Computed values

We ran r2SCAN on Mo3As7 (molybdenum arsenide) [Im-3m] and found that its minimum As–As interatomic distance is 2.49 Å and its distance between the nearest molybdenum and arsenic atoms is 2.59 Å.

We ran r2SCAN on magnesium orthovanadate [R-3m] and found that its conduction-band effective mass is 7.90 m0.

When YHfIn intermetallic [P4/nmm] is calculated with r2SCAN, the In 5p orbital occupancy per atom is 2.6 and the DOS-weighted average of E − E_F over occupied In 5p states is -1.59 eV.

We ran r2SCAN+rVV10 on Tl2Cr3Te6 (thallium chromium telluride) [C2/m] and found that its mean atoms-in-molecules (AIM) charge on Tl is 0.49 e, its mean atoms-in-molecules (AIM) charge on Cr is 1.00 e and its mean atoms-in-molecules (AIM) charge on Te is -0.66 e.

We ran r2SCAN on CaAlGe [P-6m2] and found that its Al 3p orbital occupancy per atom is 2.4, its DOS-weighted average of E − E_F over occupied Al 3p states is -3.59 eV, its Ge 4s orbital occupancy per atom is 1.3, its DOS-weighted average of E − E_F over occupied Ge 4s states is -9.31 eV, its Ge 4p orbital occupancy per atom is 3.6 and its DOS-weighted average of E − E_F over occupied Ge 4p states is -3.04 eV.

We ran r2SCAN on TiMnAu6 intermetallic [C2/m] and found that its shear modulus is 38.0 GPa, its Young's modulus E is 105 GPa, its Poisson's ratio (μ) is 0.38, its density ρ is 15.7 g/cc, its bulk modulus under hydrostatic loading is 151 GPa and its A_U is 1.1.

When AuGeTe [Pmn21] is calculated with r2SCAN+rVV10, the elastic constant C44 is 10.0 GPa, the elastic constant C55 is 20.2 GPa and the elastic constant C66 is 10.4 GPa.

When C15 Co2Ta is calculated with r2SCAN, the unscreened plasma frequency is 2.93 eV, the Fermi velocity v_F (rms) is 2.49 ×10⁵ m/s, the ρ_0 × λ is 16.1 ×10⁻¹⁶ Ω m² and the spin polarization of the current is 34 %.

We ran HSE06 on MnRb3Ge2Br9 [P-3m1] and found that its computed band gap E_g is 2.39 eV.

When NbFe4Zn intermetallic [F-43m] is calculated with r2SCAN, the unscreened plasma frequency is 2.95 eV, the Fermi velocity v_F (rms) is 3.32 ×10⁵ m/s, the ρ_0 × λ is 21.3 ×10⁻¹⁶ Ω m² and the spin polarization of the current is 44 %.

We ran r2SCAN on Mg3Au2 intermetallic [I4/mmm] and found that its DOS at the Fermi level is 0.27 per eV per atom.

When La3IrC4 (lanthanum iridium carbide) [C2/m] is calculated with r2SCAN, the C 2p orbital occupancy per atom is 3.1 and the DOS-weighted average of E − E_F over occupied C 2p states is -4.95 eV.

When BaCaAl4 intermetallic [P-3m1] is calculated with r2SCAN, the elastic constant C11 is 103 GPa, the elastic constant C12 is 25.0 GPa, the elastic constant C13 is 26.0 GPa, the elastic constant C33 is 85.8 GPa, the elastic constant C44 is 30.1 GPa and the elastic constant C14 is -4.7 GPa.

When RhPd2PtGa2 [Pmc21] is calculated with r2SCAN, the enthalpy of formation is -0.60 eV/atom.

When SbAsTeSe2 [R3m] is calculated with r2SCAN+rVV10, the effective mass of electrons in the (001) plane is 0.12 m0 and the effective mass of electrons along the crystallographic c axis is 0.21 m0.

When Bi2Te2S [R3m] is calculated with r2SCAN+rVV10, the shear modulus is 18.8 GPa, the Young's modulus E is 47.5 GPa, the Poisson's ratio (μ) is 0.27, the density ρ is 7.39 g/cc, the bulk modulus under hydrostatic loading is 31.4 GPa and the A_U is 1.5. Experimentally, Bi2Te2S (tetradymite, R-3m) has a density of 7.3 g/cm³.